Simulation summary

## indium monoarsenide [P63mc, No. 186], (0001) I1 intrinsic stacking fault
r²SCAN results
remark: not checked against measurements
fault energy: -15.2 mJ/m²
fault energy before relaxation: -14.8 mJ/m²

## zirconium [P63/mmc, No. 194], (0001) I3 (T2) stacking fault
RPBE on r2SCAN geometries results
remark: not checked against measurements
fault energy: 323 mJ/m²

## indium mononitride [P63mc, No. 186], embedded four-layer slab with cubic stacking on (0001), both faces together
r²SCAN results
remark: not checked against measurements
fault energy: 168 mJ/m²
fault energy before relaxation: 172 mJ/m²

## zinc monoxide [P63mc, No. 186], IDB* configuration of the (10-10) inversion domain boundary, with 2×10²⁰ free holes per cm³
r²SCAN results
remark: not checked against measurements
fault energy: 166 mJ/m²

## Ag [Fm-3m], inclusion of four hexagonally stacked layers on (111), both faces together
LDA on r2SCAN geometries results
remark: not checked against measurements
fault energy: 59.6 mJ/m²

## gallium monoarsenide [P63mc, No. 186], extrinsic SF on (0001)
r²SCAN results
remark: not checked against measurements
fault energy: -82.2 mJ/m²
fault energy before relaxation: -79.6 mJ/m²

## Y [P63/mmc], I1 stacking fault on (0001)
r²SCAN results
remark: not checked against measurements
fault energy: 63.6 mJ/m²
fault energy before relaxation: 65.6 mJ/m²

## cadmium(II) selenide [P63mc, No. 186], deformation-type intrinsic stacking fault (I2) on (0001)
r2SCAN with an RPA correction results
fault energy: 2.8 mJ/m²

## aluminium arsenide [F-43m, No. 216], APB on (110), after sliding sideways from the ideal structure, with 10×10²⁰ free electrons per cm³
PBEsol on r2SCAN geometries results
remark: not checked against measurements
fault energy: 830 mJ/m²

## zinc telluride [F-43m, No. 216], APB on (110), after sliding sideways from the ideal structure, under 2% tensile biaxial strain in the plane
HSE06 on r2SCAN geometries results
remark: not checked against measurements
fault energy: 1176 mJ/m²

## cadmium(II) telluride [F-43m, No. 216], APB on (110), after sliding sideways from the ideal structure, with 2×10²⁰ free holes per cm³
LDA on r2SCAN geometries results
remark: not checked against measurements
fault energy: 883 mJ/m²

## copper [Fm-3m, No. 225], (111) ISF, under 2% compressive biaxial strain in the plane
LDA on r2SCAN geometries results
remark: not checked against measurements
fault energy: 41.4 mJ/m²

## indium monophosphide [F-43m, No. 216], (111) nanotwin three interplanar spacings thick, both faces together
HSE06 on r2SCAN geometries results
remark: not checked against measurements
fault energy: 16.1 mJ/m²

## carborundum [P63mc, No. 186], (3,1) single Shockley-type stacking fault on (0001), 4H polytype, Zhdanov numbers counted towards the Si face, under 3% tensile strain along the plane's normal, counting the work against that constant stress
r²SCAN results
remark: not checked against measurements
fault energy: 13.0 mJ/m²

## zinc monosulfide [F-43m, No. 216], coherent twin boundary with (111) as the twin plane, a rotation twin
r²SCAN results
remark: not checked against measurements
fault energy: 5.9 mJ/m²
fault energy before relaxation: 6.0 mJ/m²

## BeSe [F-43m], intrinsic stacking fault on (111)
PBEsol on r2SCAN geometries results
fault energy: 26.6 mJ/m²

## carbon [Fd-3m, No. 227], (111) ISF, under 2% tensile biaxial strain in the plane
PBEsol on r2SCAN geometries results
remark: not checked against measurements
fault energy: 362 mJ/m²

## gold [Fm-3m, No. 225], (111) ISF, under 3% compressive strain along the plane's normal, counting the work against that constant stress
PBEsol on r2SCAN geometries results
remark: not checked against measurements
fault energy: 59.2 mJ/m²

## Ru [Fm-3m], intrinsic stacking fault on (111), under 3% tensile strain along the plane's normal, counting the work against that constant stress
RPBE on r2SCAN geometries results
remark: not checked against measurements
fault energy: -353 mJ/m²

## gallium mononitride [P63mc, No. 186], (0001) I1 intrinsic stacking fault, with 10×10²⁰ free electrons per cm³
LDA on r2SCAN geometries results
remark: not checked against measurements
fault energy: 10.9 mJ/m²

## osmium [P63/mmc, No. 194], (0001) I1 intrinsic stacking fault, under 2% tensile biaxial strain in the plane
PBEsol on r2SCAN geometries results
remark: not checked against measurements
fault energy: 458 mJ/m²

## beryllium [P63/mmc, No. 194], (0001) I1 intrinsic stacking fault
r²SCAN results
remark: not checked against measurements
fault energy: 241 mJ/m²
fault energy before relaxation: 247 mJ/m²

## boron nitride [F-43m, No. 216], APB on (110), after sliding sideways from the ideal structure, under 3% tensile strain along the plane's normal, counting the work against that constant stress
PBEsol on r2SCAN geometries results
remark: not checked against measurements
fault energy: 5637 mJ/m²